DFT results

## tetragonal Ta4Re3Pd(312) surface (P4/mmm, No. 123)
r²SCAN results
work function: 4.12 eV

## hexagonal KMo6N9(0001) surface (P-62m, No. 189)
r²SCAN results
work function: 2.58 eV

## trigonal SrIr2P2(10-12) surface (P3221, No. 154)
r²SCAN results
work function: 4.20 eV

## monoclinic ZrNbGaGe3(100) surface (C2, No. 5)
r²SCAN results
work function: 4.17 eV

## rhombohedral Ta4MnAl7(11-20) surface (R-3m, No. 166)
r²SCAN results
work function: 4.32 eV

## Ir6BeGa4Al (P21), (10-2) surface
r²SCAN results
work function: 4.91 eV

## Y4ON (P21/m), (210) surface
r²SCAN results
work function: 2.58 eV

## tetragonal Ba2Ru2Cu4As5(107) surface (I4/mmm, No. 139)
r²SCAN results
work function: 4.05 eV

## orthorhombic Ti2Ni3Sb3(110) surface (Imm2, No. 44), no spin
r²SCAN results
work function: 4.34 eV

## Nb2S3 (P-31m), (0001) surface
r²SCAN results
work function: 6.09 eV

## WGaB (Cmcm), (010) surface
r²SCAN results
work function: 4.04 eV

## orthorhombic Hf2Ni3Si4(110) surface (Cmce, No. 64), no spin
r²SCAN results
work function: 4.48 eV

## cubic BaPdGe(100) surface (P213, No. 198)
r²SCAN results
work function: 2.98 eV

## orthorhombic YMg2Au(041) surface (Cmcm, No. 63)
r²SCAN results
work function: 3.27 eV

## SnGe6 (R-3), (0001) surface
r²SCAN+rVV10 results
work function: 4.58 eV

## tetragonal NiPd2Pt2(001) surface (I4/mmm, No. 139)
r²SCAN results
work function: 5.04 eV

## AuCd-type NbPt(011) surface
r²SCAN results
work function: 4.54 eV

## orthorhombic ZrZnSb2(001) surface (Pmmn, No. 59)
r²SCAN results
work function: 4.88 eV

## orthorhombic IrSiAs(110) surface (Pmn21, No. 31)
r²SCAN results
work function: 5.03 eV

## tetragonal Pt4Au3In(113) surface (P4/mmm, No. 123)
r²SCAN results
work function: 5.23 eV

## tetragonal LaIrSi3(110) surface (I4mm, No. 107)
r²SCAN results
work function: 4.01 eV

## rhombohedral Lu2OsAl3(11-23) surface (R-3m, No. 166)
r²SCAN results
work function: 3.86 eV

## Hf2ZrN (Cmmm), (021) surface
r²SCAN results
work function: 3.32 eV

## rhombohedral ZrFe3(01-18) surface (R-3m, No. 166)
r²SCAN results
work function: 3.83 eV

## Pt3B (P6322), (10-11) surface
RPBE results
work function: 5.19 eV

## hexagonal Ti4SiN3(10-12) surface (P63/mmc, No. 194)
r²SCAN results
work function: 3.37 eV

## orthorhombic PaNi(010) surface (Cmcm, No. 63), no spin
r²SCAN results
work function: 2.36 eV

## EuZr3C2N2 (R-3m), (0001) surface
r²SCAN results
work function: 2.41 eV

## rhombohedral CaCu3(0001) surface (R-3m, No. 166)
r²SCAN results
work function: 2.70 eV

## tetragonal Nb5Ge3(001) surface
r²SCAN results
work function: 3.78 eV

## LaCoGe2 (Cmcm), (001) surface
r²SCAN results
work function: 3.82 eV

## cubic LiZnTi4O8(100) surface (F-43m, No. 216)
r²SCAN results
work function: 2.53 eV